DFT results

- AgCu3Au3In (P-6m2, no. 187), 1 + 1 superlattice: DFT-LDA (remark: doubtful: it includes the strain energy of another functional's geometry) formation energy 0.01 eV/atom
- ordered Cs0.5Rb0.5BrCl2 (R-3m, no. 166), 1 + 1 superlattice: PBEsol+D3 formation energy -1.36 eV/atom
- ordered ScCu2Al1.5Ga1.5 (P6/mmm, no. 191), 1 + 1 superlattice: PET-OMAD-S (machine-learned potential) formation energy -0.34 eV/atom
- Ni2CuAuSn8 (P4/mmm, no. 123), 1 + 1 superlattice: MACE-MPA-0 (machine-learned potential) formation energy -0.10 eV/atom
- GaBiS (C2/m, no. 12): MS0 (remark: doubtful: it includes the strain energy of another functional's geometry) formation energy -0.32 eV/atom
- Rb2Al2BiAsH2 (Pm, no. 6), 1 + 1 superlattice: PET-MAD-S 1.6+D3(BJ) (machine-learned potential) formation energy -0.45 eV/atom
- RuCoCuGa (P4mm, no. 99): PET-OMat-S (machine-learned potential) formation energy 0.06 eV/atom
- Sc3InS6 (R3, no. 146): hybrid DFT (HSE06) formation energy -1.73 eV/atom
- ZrCl2Br2 (P2/c): rev-vdW-DF2 formation energy -1.83 eV/atom
- CuIrAl10 (Pmmm, no. 47), 2 + 2 superlattice: DFT (r2SCAN) formation energy -0.21 eV/atom
- Co2PtPdCuSi (Pmm2, no. 25), 1 + 1 superlattice: BEEF-vdW (remark: doubtful: it includes the strain energy of another functional's geometry) formation energy 0.08 eV/atom
- LaLuO3 (P2/m), 1 + 1 superlattice: DFT-LDA (remark: doubtful: it includes the strain energy of another functional's geometry) formation energy -3.71 eV/atom
- ordered W0.5Mo0.5Rh (P4/mmm, no. 123): DFT (r2SCAN) formation energy -0.16 eV/atom
- RuSb (Pnma, no. 62): BLYP (remark: doubtful: it includes the strain energy of another functional's geometry) formation energy 0.18 eV/atom
- NbTaCo3Ag (R3m, no. 160): DFT (PBEsol) formation energy 0.13 eV/atom
- TiPd2 (I4/mmm, no. 139): RPA@r2SCAN (remark: doubtful: it includes the strain energy of another functional's geometry) formation energy -0.64 eV/atom
- Ru6Al5Ge (Cmmm, no. 65): AM05 (remark: doubtful: it includes the strain energy of another functional's geometry) formation energy -0.59 eV/atom
- SrSb2 (P21/m, no. 11): PET-OMat-S (machine-learned potential) formation energy -0.67 eV/atom
- scandium niobate (P21212, no. 18): WC (remark: doubtful: it includes the strain energy of another functional's geometry) formation energy -3.20 eV/atom
- LuScNi2Al4 (Amm2, no. 38), 1 + 1 superlattice: DFT (r2SCAN) formation energy -0.69 eV/atom
- CrCoAl (I4mm, no. 107): DFT (PBEsol) formation energy -0.20 eV/atom
- Fe2CoPdNi4 (Pmma, no. 51), 2 + 2 superlattice: DFT (PBEsol) formation energy -0.05 eV/atom
- TaSbRh6 (P4/mmm, no. 123), 1 + 1 superlattice: DFT (PBEsol) formation energy -0.46 eV/atom
- FeCoPt6 (R-3m, no. 166), 2 + 2 superlattice: rVV10 formation energy -0.10 eV/atom
- Ba2OTe (P4/nmm, no. 129): DFT (PBEsol) formation energy -2.27 eV/atom
- Li2SiS3 (Cc, no. 9): DFT (r2SCAN) (remark: doubtful: it includes the strain energy of another functional's geometry) formation energy -1.21 eV/atom
- Y2MoO2 (I4/mmm, no. 139): DFT (PBEsol) formation energy -1.68 eV/atom
- ζ-Nb4C3: hybrid DFT (HSE06) formation energy -0.73 eV/atom
- LiCoIrSi (F-43m, no. 216), 1 + 1 superlattice: RPA@r2SCAN formation energy -0.48 eV/atom
- CaMgSbH (P-6m2): TM formation energy -0.60 eV/atom
- FrKAgAuTe2 (P3m1, no. 156), 1 + 1 superlattice: PET-MAD-S 1.6 (machine-learned potential) formation energy -0.74 eV/atom
- ordered Ba0.5Sr0.5AuAs (P-3m1, no. 164), 1 + 1 superlattice: MACE-MPA-0 (machine-learned potential) formation energy -0.93 eV/atom